Calculations on In₂ScLaN₄ [C2/m] with r2SCAN yield a mean distance from the La site to its 6 nearest neighbours of 2.505 Å.

Calculations on LaNbO4 [P21/c] with r2SCAN yield a mean distance from the La site to its 6 nearest neighbours of 2.440 Å.

With r2SCAN+D3(BJ), we obtain for InLa₂SbTe₆ [Cm] a mean distance from the La site to its 6 nearest neighbours of 3.211 Å.

With r2SCAN, we obtain for Na2LaInTe4 [P2/m] a mean distance from the La site to its 6 nearest neighbours of 3.215 Å.